Calculated properties

compound & symmetry & system & method & remark & result & measured \\
\hline
Sc3InAlN5 & I4mm & (110) surface, 8.9 Å film & GGA-PBEsol & - & average nearest-neighbor distance ⟨d$_{NN}$⟩ 2.113 Å; z$_{max}$ − z$_{min}$ of the slab's atomic positions 6.961 Å; shortest interatomic distance 1.974 Å & - \\
wurtzite InN & P63mc & P substituting for N, 1 in 18 & GGA-PBEsol & - & calculated ε(lowest unoccupied) − ε(highest occupied) 0.000 eV & - \\
D023 ZrAl$_{3}$ & I4/mmm & tantalum substitutional on zirconium (Ta$_\text{Zr}$), Ta doping level: 10% & GGA-PBEsol & - & unit-cell edge length a 3.976 Å; unit-cell parameter c 17.11 Å; mean dopant-site bond length (CN = 12) 2.858 Å; atomic volume change ΔΩ/Ω$_{0}$ -0.952 % & - \\
Pd$_{3}$Li$_{3}$Al$_{2}$ & Pmm2 & silver substitutional on palladium (Ag$_\text{Pd}$) (site 1 of 2), site fraction 1/12 & optB86b-vdW & doubtful: it includes the strain energy of another functional's geometry & energy of substitution 0.78 eV & - \\
InAlNSb & P3m1 & neutral indium vacancy (V$_\text{In}$), 36-atom simulation cell & GGA-PBEsol & - & electronic DOS in a window of about ±0.4 eV centered on the Fermi energy 0.200 states/eV per atom & - \\
ScGaN2 & R-3m & neutral N vacancy, 28-atom cell, from the pure elements & MACE-MPA-0 (machine-learned potential) & - & defect formation enthalpy ΔH$_{f}$ 2.99 eV & - \\
epsilon-CoSi & - & neutral interstitial hydrogen atom (H$_\text{i}$), Si-rich limit, 32-atom supercell & GGA-PBEsol & - & defect formation enthalpy ΔH$_{f}$ 0.71 eV & - \\
Na$_{2}$AgCuI$_{4}$ & P$\bar{4}$2m & - & PET-MAD-S 1.6 (machine-learned potential) & doubtful: the cell and its end members may not have kept one structure & ΔE$_{mix}$ vs. P$\bar{4}$3m Na$_{3}$CuI$_{4}$ and P$\bar{4}$3m Ag$_{3}$CuI$_{4}$ 6.577 meV/atom & - \\
Fe$_{2}$CoNi & Pmmm & (110)-oriented surface, thickness t = 6.2 Å & GGA-PBE & - & electronic DOS in a window of about ±0.2 eV centered on the Fermi energy 0.938 states/eV per atom; spin polarization near the Fermi level -70.84 %; max. atomic spin moment m$_{s}$ 2.860 μ_B & - \\
ScNbP2Br2 & Pm & sheet, 2 layers & PBE+D3(BJ) & doubtful & electron affinity 4.77 eV & - \\
PbSiAs$_{2}$ & R3m & 2D slab, 3L & DFT-LDA & doubtful & workfunction 3.97 eV & - \\
PtPdSi$_{2}$ & Pmc2$_{1}$ & (010)-oriented surface, thickness t = 18.0 Å & WC & doubtful: it includes the strain energy of another functional's geometry & E$_{surf}$ 2.19 J m⁻² & - \\
FeTi & Pm-3m & neutral Ti vacancy, 32-atom cell & GGA-PBEsol & - & average outward displacement of the defect's nearest neighbors 0.036 Å; largest displacement of a host atom 0.099 Å & - \\
BaYCu$_{2}$O$_{5}$ & P4/mmm & neutral oxygen vacancy (V$_\text{O}$) (site 2 of 2), 36-atom simulation cell & r²SCAN & doubtful & electronic DOS in a window of about ±0.4 eV centered on the Fermi energy 0.337 states/eV per atom & - \\
Hf2TiCN2 & Imm2 & (010) surface, 4.5 Å film & SevenNet-l3i5 (machine-learned potential) & - & E$_{surf}$ 1.39 J m⁻² & - \\
Li2AuSn & F-43m & (110) surface, 4.6 Å film & PBE+D3 & - & electronic DOS in a window of about ±0.2 eV centered on the Fermi energy 0.380 states/eV per atom & - \\
AlBN$_{2}$ & - & oxygen substitutional on nitrogen (O$_\text{N}$) (next to 2 B) in a sheet, site fraction 1/16 & GGA-PBE & - & workfunction 2.30 eV & - \\
Na3LiH4 & Pm-3m & - & PET-OMAD-S (machine-learned potential) & - & atomic volume 12.5 Å^3/atom & - \\
MgF2 & Pa-3 & (001) surface, 9.9 Å film & HSE06@PBE & - & electron affinity 2.13 eV & - \\
CoPtAl2 & P4/mmm & (110) surface, 4.2 Å film & GGA-PBE & - & electronic DOS in a window of about ±0.2 eV centered on the Fermi energy 0.756 states/eV per atom; spin polarization near the Fermi level -22.82 %; max. atomic spin moment m$_{s}$ 0.677 μ_B & - \\
HfZrSnSeS$_{5}$ & - & 2D slab & GGA-PBEsol & - & ΔE$_{mix}$ vs. isostructural 2D HfZrSnSe$_{6}$ and 2D HfZrSnS$_{6}$ 9.286 meV/atom & - \\
TiO$_{2}$ & Pnma & (010)-oriented surface, thickness t = 9.2 Å & RPBE+U & - & calculated direct band gap 3.766 eV & bulk TiO2 (anatase, I41/amd): smallest direct gap = 3.5 eV \\
NaLaO$_{2}$ & R$\bar{3}$m & (11$\bar{2}$0)-oriented surface, thickness t = 7.3 Å & DFT-LDA & doubtful: it includes the strain energy of another functional's geometry & E$_{surf}$ 1.09 J m⁻² & - \\
ordered Al$_{0.5}$Ga$_{1.5}$NP & P3m1 & neutral phosphorus vacancy (V$_\text{P}$) (next to 3 Al and 1 Ga), 32-atom simulation cell, +2.4% equibiaxial strain parallel to (0001) & GGA-PBEsol & - & average outward displacement of the defect's nearest neighbors -0.059 Å; largest displacement of a host atom 0.219 Å & - \\